Simulation summary

Crystal	Symmetry	System	Theory	Remark	Result
CuTiGe	Cmcm	(100) surface, 5.6 Å film	PBE	-	vacuum work function 4.1 eV
MoNbS2Se2	#156	-	PBE+D3(BJ)	-	unit-cell parameter a 3.286 angstrom; cell length c 12.26 angstrom
rock-salt ScS	Fm-3m	(001) surface, 10.3 Å film	PBEsol	-	vacuum work function 2.9 eV
AlSc3N4	#139	substitutional Ti on the Sc site (TiSc) (site 2 of 2), site fraction 1/12	revTPSS	doubtful: it includes the strain energy of another functional's geometry	energy of substitution 0.5 eV